Computed values

According to RPBE, Al at the Σ9 (114)[11̄0] symmetric tilt grain boundary in fcc Ir (solute coverage 0.8 atoms/nm²) (remark: the same calculation in r2SCAN missed its lab check; a lower structure may exist) has a lowest segregation energy E_seg,min with respect to the most stable solute site in bulk Ir (negative if bound) of -0.36 eV.